Simulation summary

formula & system & functional & remark & result \\
\hline
α-cristobalite SiO$_{2}$(101) slab terminated by 2.4 Me3SiO and 2.4 OH groups per nm² of surface & surface Si atom (bonded to O and 2 C, and to C of the adsorbate; 1.4 Å below the adsorbate-free surface's top heavy atom) beside reacted hexafluorobutadiene (turned into C5H3F6 (with CH3 from the slab, on Si)), coverage 0.61 per nm² & r²SCAN ΔSCF on r²SCAN+rVV10 geometries & its lab check passed, but had no case like this; one of several forms of this termination; other products may be lower & Si 2p3/2 XPS binding energy referred to the vacuum level of the surface before adsorption and calibrated to a single measured peak 106.17 eV; Si 2p3/2 chemical shift referenced to the substrate's own Si 2p3/2 line -1.67 eV; Si 2p3/2 XPS shift due to initial-state effects, measured from the substrate's own peak -1.20 eV; Si 2p3/2 core-level shift from the substrate line (final-state part only) -0.47 eV \\
clean (001) face of TiSi$_{2}$ in the C54 structure & surface Si atom (bonded to Si and 4 Ti, and to Si of the adsorbate; level with the adsorbate-free surface's top heavy atom; one of 2 alike) beside reacted SiH2Cl2 (split into SiH2 (on Si and Ti) and 2 × Cl (on Ti)), coverage 0.64 per nm² & RPBE ΔSCF on r²SCAN+rVV10 geometries & its lab check passed, but had no case like this; the thin slab distorts; the surface is metastable, as it has a lower form; other products may be lower & Si 2p3/2 XPS peak position on a Fermi-referenced binding-energy scale calibrated with one measured line 99.25 eV; Si 2p3/2 chemical shift referenced to the substrate's own Si 2p3/2 line 0.17 eV \\
bare Si(100), with buckled dimers (p(2×2)) & surface Si atom (bonded to 3 Si, and to Ta of the adsorbate; 0.3 Å below the adsorbate-free surface's top heavy atom) beside reacted TaCl5 (split into Cl4Ta (on Si) and Cl (on Si)), coverage 0.85 per nm² & r²SCAN ΔSCF on r²SCAN+rVV10 geometries & its lab check passed, but had no case like this; other products may be lower & Si 2p3/2 XPS binding energy referred to the vacuum level of the surface before adsorption and calibrated to a single measured peak 104.38 eV; Si 2p3/2 chemical shift referenced to the substrate's own Si 2p3/2 line 0.13 eV; Si 2p3/2 XPS shift due to initial-state effects, measured from the substrate's own peak 0.18 eV; Si 2p3/2 core-level shift from the substrate line (final-state part only) -0.05 eV \\
bare β-Si$_{3}$N$_{4}$ (0001) surface & surface Si atom (bonded to 3 N, and to Cl of the adsorbate; 0.2 Å below the adsorbate-free surface's top heavy atom) beside the adsorbed product of the step HfCl3* → HfCl2* + Cl* (earlier: HfCl4 dissociates at its bond to Cl), coverage 0.67 per nm² & PBEsol ΔSCF on r²SCAN+rVV10 geometries & its lab check passed, but had no case like this; the surface is metastable, as it has a lower form; the product may have lower forms & Si 2p3/2 XPS binding energy referred to the vacuum level of the surface before adsorption and calibrated to a single measured peak 106.19 eV; Si 2p3/2 chemical shift referenced to the substrate's own Si 2p3/2 line -0.54 eV \\
bare (010) surface of NiSi (space group Pnma, b < a and b < c) & surface Si atom (bonded to H, 4 Ni and Si; 0.2 Å above the adsorbate-free surface's top heavy atom) beside reacted EtSH (split into C2H5S (on Si) and H (on Si)), coverage 0.89 per nm² & r²SCAN ΔSCF on r²SCAN+rVV10 geometries & its lab check passed, but had no case like this; the thin slab distorts; the surface is metastable, as it has a lower form; other products may be lower & Si 2p3/2 XPS peak position on a Fermi-referenced binding-energy scale calibrated with one measured line 99.15 eV; Si 2p3/2 chemical shift referenced to the substrate's own Si 2p3/2 line -0.42 eV; Si 2p3/2 XPS shift due to initial-state effects, measured from the substrate's own peak -0.53 eV; Si 2p3/2 core-level shift from the substrate line (final-state part only) 0.11 eV \\
clean (110)-oriented RuAl surface & Si atom (in C2H6Si; bonded to 2 C, and to 2 Ru of the surface) of reacted SiMe2Cl2 (split into C2H6Si (on Ru) and 2 × Cl (on Al and Ru)), coverage 1.00 per nm² & r²SCAN ΔSCF on r²SCAN+rVV10 geometries & its lab check passed, but had no case like this; other products may be lower & Si 2p3/2 XPS peak position on a Fermi-referenced binding-energy scale calibrated with one measured line 99.15 eV \\
fluorinated ($\bar{1}$11) face of monoclinic-phase HfO$_{2}$ carrying 18.3 fluorine atoms per square nanometer & Si atom (bonded to 2 N and 2 C) of intact adsorbed SiMe2(NMe2)2, coverage 0.76 per nm² & r²SCAN ΔSCF on r²SCAN+rVV10 geometries & its lab check passed, but had no case like this; the surface is metastable, as it has a lower form; a bond of the surface opens & Si 2p3/2 XPS binding energy referred to the vacuum level of the surface before adsorption and calibrated to a single measured peak 108.93 eV \\
bare CoSi2(111), ending in a Si-Co-Si trilayer & surface Si atom (bonded to 3 Co and 3 Si, and to O of the adsorbate; 0.1 Å below the adsorbate-free surface's top heavy atom) beside intact adsorbed H2O, coverage 0.91 per nm² & PBEsol ΔSCF on r²SCAN+rVV10 geometries & its lab check passed, but had no case like this & Si 2p3/2 XPS peak position on a Fermi-referenced binding-energy scale calibrated with one measured line 99.72 eV; Si 2p3/2 chemical shift referenced to the substrate's own Si 2p3/2 line 0.15 eV \\